DFT results

We ran r2SCAN ΔSCF on r2SCAN+rVV10 geometries on an S atom (bonded to H and C, and to Si of the surface) of intact adsorbed EtSH on clean Si(100)-p(2×2) with buckled dimers (adsorption density 0.85 nm⁻²) (remark: not checked against measurements; at best metastable, as a reacted form is lower) and found that its ΔEB(S 2p3/2) relative to S bound to H and C in C₂H₅SH(g) is 0.07 eV, its initial-state part of the S 2p3/2 shift (relative to S bonded to H and C in gaseous EtSH) is 2.86 eV and its final-state (screening) part of the S 2p3/2 shift (relative to S bonded to H and C in gaseous EtSH) is -2.79 eV.
When an S atom (bonded to 3 Rh of the surface) of reacted COS (split into CO (on Rh) and S (on Rh)) on clean Rh(111) (adsorption density 1.01 nm⁻²) is calculated with RPBE ΔSCF on r2SCAN+rVV10 geometries (remark: not checked against measurements; other products may be lower), the S 2p3/2 core-electron binding energy shift (ΔCEBE) relative to S bound to C in an isolated COS molecule once the adsorbate-free substrate's work function is added is -3.95 eV.
When an S atom (in C12H15HfS; bonded to H and Hf; accepting 2 H bonds from O) of the adsorbed product of the step O-Hf(MeCp)2(OMe)* + H2S → O-Hf(MeCp)2(SH)* + MeOH (earlier: Hf(MeCp)2Me(OMe) binds at O-H and loses Me as CH4) on α-cristobalite SiO₂(101) surface with 4.9 single silanol groups per nm² (adsorption density 0.61 nm⁻²) is calculated with r2SCAN ΔSCF on r2SCAN+rVV10 geometries (remark: not checked against measurements; the product may have lower forms), the S 2p3/2 binding energy shift relative to S bonded to 2 H in gas-phase H₂S is -2.33 eV, the initial-state term of ΔEB(S 2p3/2) relative to S attached to 2 H in H₂S gas is -0.25 eV and the final-state component ΔE_final of the S 2p3/2 shift from S bonded to 2 H in H₂S gas is -2.08 eV.
When an S atom (in CH3O3S; bonded to 3 O and C) of the adsorbed product of the step OH* + MeSO3H → O3SMe* + H2O on hydroxylated monoclinic HfO2(-111), with 2.3 terminal OH and 2.3 bridging OH per nm² (coverage 0.76 per nm²) is calculated with HSE06 ΔSCF on r2SCAN+rVV10 geometries (remark: not checked against measurements; the product may have lower forms), the S 2p3/2 core-level shift relative to S bonded to 3 O and C in gas-phase MeSO3H is -1.00 eV.
When an S atom (bonded to H and C, and to Ga of the surface) of intact adsorbed EtSH on bare a-InGaZnO₄ surface (adsorption density 0.86 nm⁻²) is calculated with HSE06 ΔSCF on r2SCAN+rVV10 geometries (remark: not checked against measurements; one small patch, and a learned potential made the glass; at best metastable, as a reacted form is lower), the ΔEB(S 2p3/2) relative to S bound to H and C in C₂H₅SH(g) is 0.39 eV.
We ran PBEsol ΔSCF on r2SCAN+rVV10 geometries on an S atom (bonded to C, and to Ru and Al of the surface) of intact adsorbed COS on clean RuAl(110) surface (adsorption density 1.00 nm⁻²) (remark: not checked against measurements; at best metastable, as a reacted form is lower) and found that its S 2p3/2 core-electron binding energy shift (ΔCEBE) relative to S bound to C in an isolated COS molecule once the adsorbate-free substrate's work function is added is -4.08 eV.
We ran RPBE ΔSCF on r2SCAN+rVV10 geometries on an S atom (bonded to H and C, and to Ru of the surface; donating an H bond to O) of intact adsorbed EtSH on Ru(0001)-(2×2) with 0.25 ML of O in hcp sites (adsorption density 0.99 nm⁻²) (remark: not checked against measurements) and found that its core-level S 2p3/2 binding-energy shift (relative to S bonded to H and C in gaseous EtSH, after adding the adsorbate-free surface's work function) is -0.84 eV.
When an S atom (in F2S; bonded to 2 F, and to O and Ir of the surface) of reacted SF4 (split into F2OS (with O from the slab, on Ir) and 2 × F (on Ir)) on p(2×2)-O/Ir(111) (0.25 ML, fcc hollow) (adsorption density 0.98 nm⁻²) is calculated with RPBE ΔSCF on r2SCAN+rVV10 geometries (remark: not checked against measurements; other products may be lower), the shift in S 2p3/2 core ionisation energy (binding energy plus adsorbate-free surface work function) relative to sulfur attached to 4 F in SF₄ gas is -4.23 eV.
When an S atom (bonded to 3 W of the surface) of reacted thiophene (split into C4H4 (on W) and S (on W)) on clean W(110) (adsorption density 0.88 nm⁻²) is calculated with PBEsol ΔSCF on r2SCAN+rVV10 geometries (remark: not checked against measurements; other products may be lower), the core-level S 2p3/2 binding-energy shift (relative to S bonded to 2 C in gaseous thiophene, after adding the adsorbate-free surface's work function) is -3.18 eV.
We ran PBEsol ΔSCF on r2SCAN+rVV10 geometries on an S atom (in CH3O3S; bonded to 3 O and C) of the adsorbed product of the step OH* + MeSO3H → O3SMe* + H2O on hydroxylated (0001) surface of hexagonal La₂O₃ with 10.0 OH groups per nm² (adsorption density 0.83 nm⁻²) (remark: not checked against measurements; one of several forms of this termination; the surface is metastable, as it has a lower form; the product may have lower forms; a little less sure, as it converged slowly) and found that its S 2p3/2 core-level shift relative to S bonded to 3 O and C in gas-phase MeSO3H is -2.37 eV.
We ran RPBE ΔSCF on r2SCAN+rVV10 geometries on an S atom (in F3S, which has no bond to the surface; bonded to 3 F) of reacted SF6 (split into F3S (with no bond to the surface) and 3 × F (on Cu)) on bare Cu(111) (coverage 1.14 per nm²) (remark: not checked against measurements; other products may be lower; a charge-transfer final state, so the main line may lie higher) and found that its shift in S 2p3/2 core ionisation energy (binding energy plus adsorbate-free surface work function) relative to sulfur attached to 6 F in SF₆ gas is -6.52 eV.
We ran HSE06 ΔSCF on r2SCAN+rVV10 geometries on an S atom (bonded to 2 H, and to Al of the surface; donating an H bond to F) of intact adsorbed H2S on a-Al₂O₃ with F coverage of 7.2 nm⁻² (adsorption density 0.90 nm⁻²) (remark: not checked against measurements; one small patch, and a learned potential made the glass; the surface is metastable, as it has a lower form; a bond of the surface opens) and found that its S 2p3/2 binding energy shift relative to S bonded to 2 H in gas-phase H₂S is 0.99 eV.
When an S atom (bonded to 2 O, and to Co of the surface) of intact adsorbed SO2 on bare CoSi2(111), ending in a Si-Co-Si trilayer (coverage 0.91 per nm²) is calculated with RPBE ΔSCF on r2SCAN+rVV10 geometries (remark: not checked against measurements), the shift in S 2p3/2 core ionisation energy (binding energy plus adsorbate-free surface work function) relative to sulfur attached to 2 O in SO₂ gas is -4.52 eV.
We ran r2SCAN ΔSCF on r2SCAN+rVV10 geometries on an S atom (in C2H5S; bonded to C, and to N and Si of the surface) of reacted EtSH (split into C2H5S (on N and Si) and H (on Si)) on adsorbate-free β-Si₃N₄(0001) (adsorption density 0.67 nm⁻²) (remark: not checked against measurements; the surface is metastable, as it has a lower form; other products may be lower) and found that its ΔEB(S 2p3/2) relative to S bound to H and C in C₂H₅SH(g) is 1.37 eV, its initial-state part of the S 2p3/2 shift (relative to S bonded to H and C in gaseous EtSH) is 3.41 eV and its final-state (screening) part of the S 2p3/2 shift (relative to S bonded to H and C in gaseous EtSH) is -2.04 eV.
When an S atom (in SH; bonded to H, and to Ga of the surface) of reacted H2S (split into SH (on Ga) and H (on N)) on clean GaN(101̄0) surface (adsorption density 1.01 nm⁻²) is calculated with r2SCAN ΔSCF on r2SCAN+rVV10 geometries (remark: not checked against measurements; other products may be lower), the S 2p3/2 binding energy shift relative to S bonded to 2 H in gas-phase H₂S is -3.22 eV, the initial-state term of ΔEB(S 2p3/2) relative to S attached to 2 H in H₂S gas is -0.75 eV and the final-state component ΔE_final of the S 2p3/2 shift from S bonded to 2 H in H₂S gas is -2.47 eV.
When an S atom (in SH; bonded to H, and to Al of the surface) of reacted H2S (split into SH (on Al) and H (on N)) on clean AlN(101̄0) surface (adsorption density 1.08 nm⁻²) is calculated with HSE06 ΔSCF on r2SCAN+rVV10 geometries (remark: not checked against measurements; other products may be lower), the S 2p3/2 binding energy shift relative to S bonded to 2 H in gas-phase H₂S is -3.55 eV.
We ran RPBE ΔSCF on r2SCAN+rVV10 geometries on an S atom (in F2S, which has no bond to the surface; bonded to 2 F) of reacted SF6 (split into F2S (with no bond to the surface) and 4 × F (on Ti)) on clean TiN(100) surface (adsorption density 0.86 nm⁻²) (remark: not checked against measurements; other products may be lower; a charge-transfer final state, so the main line may lie higher) and found that its shift in S 2p3/2 core ionisation energy (binding energy plus adsorbate-free surface work function) relative to sulfur attached to 6 F in SF₆ gas is -12.26 eV.